DFT results

| Formula | Case | Method | Remark | Transition-state energy referenced to the vapour-phase reactant [eV] |
|---|---|---|---|---|
| the reaction (CH3)2NNH2* → N(CH3)2* + NH2* on Rh(111) precovered with 1.9 (MeCp) per nm² | 1.57 nm² cell | RPBE//rev-vdW-DF2 | any barrier to entering the layer is left out | 0.70 |
| the reaction MoCp2Cl2* → MoCpCl2* + (Cp)* on Mo(110) precovered with 6.8 Cl per nm² | 1.75 nm² cell | rev-vdW-DF2 | this method missed its lab check on clean surfaces' barriers; the path may rise further; any barrier to entering the layer is left out; only an estimate, as no saddle converged | -0.17 |
| elementary step CH3CH2OH* ⟶ CH3CH2O* + H* on a Ru(0001) surface precovered with hexafluoroacetylacetonate at 1.3 nm⁻² | 1.59 nm² cell, hfac: hexafluoroacetylacetonate | optB88-vdW//rev-vdW-DF2 | the same calculation in rev-vdW-DF2 missed its lab check on clean surfaces' barriers; the barrier may be too high, as the path starts above the reactants' lowest state; any barrier to entering the layer is left out | -0.17 |